DFT results

Task: estimate the r2SCAN+rVV10 result for rhombohedral GaAsO3 in R-3.
Answer: bulk modulus B_0 52 GPa

Task: estimate the PBE result for EuMg in Pm-3m.
Answer: bulk modulus B_0 24 GPa

Q: What does r2SCAN give for hexagonal TaAl2 in P6/mmm?
A: The bulk modulus B_0 is 150 GPa.

Q: What does r2SCAN give for Tc3Rh in Pmm2?
A: The bulk modulus B_0 is 320 GPa.

Q: What does r2SCAN+rVV10 give for triclinic dinitrogen tetroxide (N2O4) in P-1?
A: The bulk modulus B_0 is 12 GPa.
When N2O4 (ionic nitrosonium nitrate) is measured, the bulk modulus is 45 GPa (zero-pressure value from equation of state).

Q: What does PBE give for monoclinic Sm2ZrN3 in C2/m?
A: The bulk modulus B_0 is 178 GPa.

Task: estimate the r2SCAN result for strontianite (SrCO3) in Pnma.
Answer: bulk modulus B_0 65 GPa
In the lab, it shows a bulk modulus of 58 GPa (strontianite, isothermal, pressure derivative assumed 4, DAC compression).

Q: What does r2SCAN give for rhombohedral La6UO12 in R-3?
A: The bulk modulus B_0 is 127 GPa.

Task: estimate the r2SCAN result for KNa2Cd3P3 in P63/mcm.
Answer: bulk modulus B_0 35 GPa

Q: What does r2SCAN+rVV10 give for calcite CaCO3 in R-3c?
A: The bulk modulus B_0 is 87 GPa.
Experiment gives CaCO3 (R-3c) a bulk modulus of 73.3 GPa (calcite, 298 K).

Q: What does r2SCAN give for tetragonal TiV2BeGe in I4/mmm?
A: The bulk modulus B_0 is 164 GPa.

Task: estimate the r2SCAN result for tetragonal ZrNi4Si2 in P42/mnm (ISPIN = 1).
Answer: bulk modulus B_0 200 GPa

Q: What does r2SCAN give for orthorhombic CaAg4Si2 in Cmmm (ISPIN = 1)?
A: The bulk modulus B_0 is 87 GPa.

Task: estimate the r2SCAN result for monoclinic Ca3AlN3 in C2/m.
Answer: bulk modulus B_0 102 GPa

Q: What does r2SCAN give for YAlF6 in R-3?
A: The bulk modulus B_0 is 11 GPa.

Q: What does PBE give for Al3P3N8 in R-3m?
A: The bulk modulus B_0 is 265 GPa.